First-principles data

r2SCAN+rVV10 run on CuBaO3 in Pm-3m (remark: the magnetic order is undecided) finished: site magnetic moment (max.) = 0.13 μB, magnetic polarization J = 0.07 T, spin polarization ratio at the Fermi energy (absolute value) = 57 %, E(lowest non-FM order) − E(FM) = 2.8 meV per magnetic atom